r2SCAN+rVV10 run on TlCdBrCl2 (#63) finished: average electron effective mass = 0.96 m_0
r2SCAN+U run on NiFeTa4O12 (#65) finished: average electron effective mass = 1.80 m_0